Simulation summary

amorphous phase of In-Ga-Zn-O with 1:3:6 cation stoichiometry, Ga atom (neighbours O at 1.91, 1.92 and 1.93 Å; H at 1.73 Å; nearest metal Zn at 2.61 Å; 1.73 Å from the defect) with the most spin in its sphere at an O vacancy holding one H (charge 0; as H on metal; the missing O was bonded to 2 Ga and 1 Zn; nearest metals Ga at 1.8 Å, Zn at 2.0 Å, Ga at 2.4 Å, Zn at 2.5 Å and Zn at 3.1 Å)
functional: LAK on r2SCAN geometries
remark: not checked against measurements; a learned potential made the glass; it may ionize in a larger cell; the isotropic part lacks core polarization; this form is never the stable one in HSE06
⁶⁹Ga isotropic HFC constant: 1073 MHz
⁶⁹Ga hyperfine tensor principal component with the smallest absolute value: 1010 MHz
intermediate-magnitude ⁶⁹Ga A-tensor principal component: 1015 MHz
⁶⁹Ga hyperfine coupling A$_{zz}$ (largest-magnitude principal value): 1195 MHz

*BHCl → *BCl + *H over Ru(0001)
functional: harmonic transition-state theory on optB88-vdW//rev-vdW-DF2
remark: the same calculation in rev-vdW-DF2 missed its lab check on barriers
base-10 logarithm of the per-site reverse rate constant in s⁻¹ at 300 °C and unit coverages: 10.0

amorphous phase of In-Ga-Zn-O with 1:1:4 cation stoichiometry, Zn atom (bonded to 4 O; 3.85 Å from the defect) at interstitial H (charge -1; as H on metal; nearest metals In at 1.8 Å, Ga at 2.4 Å, Zn at 2.6 Å, Zn at 2.7 Å and Ga at 3.3 Å)
functional: LAK on r2SCAN geometries
remark: such values missed their lab check; a learned potential made the glass; usually not the lowest form at this charge
zinc-67 quadrupolar coupling C_Q: -20.6 MHz

periclase (MgO), hydrogen interstitial defect ($\mathrm{H_{i}}$), charge +1, defect conc. 1E20 cm-3, w/o free-carrier scattering
functional: HSE06 (partly with r2SCAN force constants) + T-matrix and Boltzmann transport
remark: the same calculation in r2SCAN missed its lab check on dopants that give free carriers; the defect's scattering is probably a little low
decrease in the lattice contribution to the thermal conductivity at 300 K: 20 %
increase in inverse thermal conductivity at 300 K: 4.7 m K/kW

IrF(CO)$_{2}$(g) dissociating to IrF(CO)(g) and CO(g)
functional: ωB97M-V//ωB97X-D3(BJ)
remark: not checked against measurements; includes a large, rough spin-orbit shift
BDE at 0 K: 2.26 eV

C1 (fluorite) CoSi$_{2}$(111) with Si termination and F coverage of 8.2 × 10¹⁴ atoms cm⁻² (randomly deposited, annealed), mean (n = 2), as-cut d$_{12}$ = 0.77 Å from top layer to next (Co) layer, surface cell A = 147 Å²
functional: r²SCAN
mean length of the Co–F bonds joining the added atoms to the substrate: 2.22 Å
mean length of the Si–F bonds joining the added atoms to the substrate: 1.60 Å

bare Cu(111) substrate, ordered monolayer of the phosphonic acid C2H7O3P (R-PO(OH)2 → RPO3H* + ½ H2, R = ethyl)
functional: r2SCAN+rVV10 on rev-vdW-DF2 geometries
remark: not checked against measurements; a small difference, which magnifies errors
reaction energy ΔE$_{r}$ per molecule inserted into the monolayer (from 3.64 to 4.55 molecules/nm², negative if downhill): -1.8 eV
reaction energy ΔE$_{r}$ per molecule inserted into the monolayer (from 4.55 to 5.21 molecules/nm², negative if downhill): -1.2 eV

clean tungsten (110) surface, reaction MoCp2H2 → C10H11Mo* + H* (by C-H scission; MoCp2H2 = bis(cyclopentadienyl)dihydridomolybdenum) at a full inhibitor layer of (dimethylamino)trimethylsilane (bound by SiMe3(NMe2) → SiC5H14N* + ½ H2; 2.0 per nm²), supercell area 1.48 nm², p$_{gas}$ = 10 Pa
functional: transition-state theory on rev-vdW-DF2//r2SCAN+rVV10
remark: not checked against measurements; from a constrained structure, not a true saddle; other bonds change too; the inhibitors move aside, over an unknown barrier; the top may be a constrained point on the way into the layer; with estimated vibrations
log10 k$_{fwd}$ (k$_{fwd}$ in s⁻¹, adsorbed reactant) at 250 °C: -7.7

gas-phase DI channel e⁻ + AuF$_{2}$ → 2e⁻ + AuF⁺ + F
functional: B2GP-PLYP-D3(BJ)//ωB97X-D3(BJ)
remark: not checked against measurements; an electronic state is unsure
thermochemical threshold E$_{th}$(0 K): 13.92 eV

layered hexagonal (held flat) Al0.75Sc0.25N with Y on 16.7% of the cation sites, clamped to the wurtzite phase's (0001) plane at +2% biaxial strain, one quasi-random Al28Sc12Y8N48 cell
functional: HSE06 on r2SCAN+rVV10 geometries
remark: this method missed its lab check
computed band gap E$_{g}$ (counting any defect levels): 2.38 eV

gas-phase reaction CdMe2 + H2O → CdMe(OH) + CH4
functional: PBE0-D3(BJ)
remark: not checked against measurements
ΔH$_{rxn}$ at 298 K: -39.7 kJ mol⁻¹
entropy of reaction, ΔS$_{rxn}$ (T = 298 K, P = 1 bar): 7 J/(mol K)

amorphous phase of In-Ga-Zn-O with 4:1:1 cation stoichiometry, O atom (bonded to 1 In and 3 Zn at 1.96 to 2.35 Å), quenched, defect-free, sample ID 3
functional: r²SCAN
remark: such values missed their lab check; a learned potential made the glass
¹⁷O C_Q: 1.73 MHz
η$_{Q}$: 0.62

hexafluoroacetylacetone (enol) adsorbed on bare α-Al2O3(0001), associative (non-dissociative) adsorption at 0.73 nm⁻²
functional: RPBE-D3//r2SCAN+rVV10
remark: not checked against measurements; at best metastable, as a reacted form is lower in r2SCAN+rVV10; a bond of the surface opens
ΔE$_{ads}$ (negative means binding): -1.01 eV

Al(N(CH3)2)(iPr-amd) adsorbed on Al/Co-terminated CoAl(110), iPr-amd: N,N'-diisopropylacetamidinate
functional: RPBE//rev-vdW-DF2
remark: the same calculation in rev-vdW-DF2 missed its lab check
reaction energy to form it from solid aluminum and gaseous CH$_{4}$, NH$_{3}$ and H$_{2}$: 8.85 eV

amorphous phase of In-Ga-Zn-O with 3:1:1 cation stoichiometry, O atom (neighbours In at 2.11 Å (which has 5 O), In at 2.14 Å (6 O), In at 2.18 Å (6 O), In at 2.31 Å (4 O); 2.59 Å from the defect) at an O vacancy (charge 0; the missing O was bonded to 4 In; nearest metals In at 1.9 Å, In at 2.0 Å, In at 2.6 Å, In at 2.6 Å and In at 3.6 Å)
functional: r2SCAN with half a core hole
remark: such values missed their lab check; a learned potential made the glass
ΔE$_{onset}$ (O K-edge XAS, relative to the same atom without the defect): -0.14 eV
shift in the center of gravity of the O K-edge absorption relative to the same atom without the defect: -0.02 eV

clean monoclinic ZrO$_{2}$(-111) slab, surface O atom (bonded to H and 2 Zr; 0.1 Å above the adsorbate-free surface's top heavy atom) beside reacted acetylacetone (enol) (split into C5H7O2 (on Zr) and H (on O)), surface coverage 0.75 nm⁻²
functional: PBEsol ΔSCF on r2SCAN+rVV10 geometries
remark: its lab check passed, but had no case like this; other products may be lower
O 1s binding energy (referenced to the vacuum level of the adsorbate-free surface, calibrated to one measured line): 536.67 eV
O 1s CLS relative to the substrate component: 1.33 eV